First-principles data

one-shot HSE06 on r2SCAN+rVV10 orbitals and geometries run on unsupported (001) nanosheet comprising 6 cationic layers of orthorhombic Pca21-Hf0.5Zr0.5O2, polar axis c, Hf and Zr in alternate planes, 1×2 cell, with 2 × (OH⁻ added on the positive face and H⁺ added on the negative face), doped with 1 Y for Hf and 1 interstitial H per 53 Å² cell, dopants in the middle layers (remark: not checked against measurements; sensitive to the arrangement of H; the k-mesh can miss a band edge) finished: ionisation energy E_I on the P+ side = 7.82 eV, ionization potential of the negatively polarized surface = 6.66 eV, electron affinity E_vac − E_C on the side with positive bound polarization charge = 2.73 eV, P− surface electron affinity = 1.56 eV, calculated band gap (counting any surface states) = 5.1 eV
one-shot HSE06 on r2SCAN+rVV10 orbitals and geometries run on a free-standing (010) film of 6 cation layers cut from monoclinic (P21/c) ZrO2, with 1 × (3 O replaced by 2 N) on each face per 27 Å² cell (remark: this method missed its lab check; the k-mesh can miss a band edge) finished: depth of the bulk valence band maximum below the average of the two surface vacuum levels = 6.86 eV
one-shot HSE06 on r2SCAN+rVV10 orbitals and geometries run on substrate-free Hf0.5Zr0.5O2 film 6 cation layers thick, cut parallel to the (100) plane of the non-polar Pbcn crystal, indices defined for lattice constants 4.9, 5.7, 5.2 Å, hafnium and zirconium occupying alternate planes, double-sided adsorption with 1 HF per side in a 30 Å² cell (remark: not checked against measurements; sensitive to the arrangement of H; the k-mesh can miss a band edge) finished: mean ionization potential (IP) of the top and bottom surfaces = 8.88 eV, electron affinity χ (two-surface average) = 2.69 eV, calculated band gap (counting any surface states) = 6.2 eV
r2SCAN+rVV10 run on isolated slab with 6 metal-atom layers built from bulk P21/c HfO2 in the (111) orientation, lanthanum doping in the innermost layers, 2 La in place of Hf plus 1 O vacancy per 49 Å², bare surfaces (remark: not checked against measurements; the k-mesh can miss a band edge) finished: ionization energy of the surface with the higher vacuum level = 7.19 eV, ionization energy (IE) on the side with the lower vacuum energy = 7.08 eV, electron affinity of the surface with the higher vacuum level = 2.75 eV, χ (surface with lower E_vac) = 2.64 eV, calculated band gap (counting any surface states) = 4.4 eV
r2SCAN+rVV10 run on free-standing (111)-cut slab of CaF₂-type CeO2 (Fm-3m) containing 5 cation planes, uncapped, biaxial strain: +2% (remark: not checked against measurements; the k-mesh can miss a band edge) finished: mean ionization potential (IP) of the top and bottom surfaces = 6.40 eV, electron affinity χ (two-surface average) = 4.37 eV, calculated band gap (counting any surface states) = 2.0 eV
one-shot HSE06 on r2SCAN+rVV10 orbitals and geometries run on unsupported (001) nanosheet comprising 6 cationic layers of orthorhombic Pca21-HfO2, c as the polar axis, (1×2) cell, adsorbates: 2 OH⁻ (positive face) and 2 H⁺ (negative face), defects per 52 Å² cell: 1 Ca_Hf and 1 V_O, dopant site: outermost cation layer at the negative polar face (remark: not checked against measurements; sensitive to the arrangement of H; the k-mesh can miss a band edge) finished: ionization potential of the negatively polarized surface = 7.36 eV, electron affinity E_vac − E_C on the side with positive bound polarization charge = 1.99 eV, P− surface electron affinity = 1.87 eV
one-shot HSE06 on r2SCAN+rVV10 orbitals and geometries run on unsupported (101) nanosheet comprising 6 cationic layers of t-ZrO2 (P42/nmc), orientation referred to a 3.6 Å × 3.6 Å × 5.2 Å cell, uncovered faces, each 45 Å² cell containing 2 Dy in place of central-layer Zr plus 1 O vacancy (remark: not checked against measurements; the doped film is only metastable; the k-mesh can miss a band edge; 4f levels left out) finished: ionization energy of the surface with the higher vacuum level = 7.88 eV, ionization energy (IE) on the side with the lower vacuum energy = 7.84 eV, electron affinity of the surface with the higher vacuum level = 2.40 eV, χ (surface with lower E_vac) = 2.36 eV, calculated band gap (counting any surface states) = 5.5 eV
r2SCAN+rVV10 run on isolated slab with 6 metal-atom layers built from bulk P21/c HfO2 in the (001) orientation, 2×1 cell, bare, doped with 1 N for O and 1 F for O per 53 Å² cell, dopants in the outermost cation layer (remark: not checked against measurements; the k-mesh can miss a band edge) finished: ionisation potential of the dopant-side surface = 6.85 eV, VBM depth below the far-side vacuum level = 7.37 eV, electron affinity χ on the dopant side = 2.92 eV, χ (surface far from the dopants) = 3.44 eV, calculated band gap (counting any surface states) = 3.9 eV
one-shot HSE06 on r2SCAN+rVV10 orbitals and geometries run on P-3m1 hexagonal La2O3 (11-20) film, free-standing, 8 cation layers, indices for (a, b, c) = (3.9, 3.9, 6.1) Å, 2 HF(ads) per 41 Å² on each side (remark: this method missed its lab check; sensitive to the arrangement of H; the k-mesh can miss a band edge) finished: depth of the bulk valence band maximum below the average of the two surface vacuum levels = 5.89 eV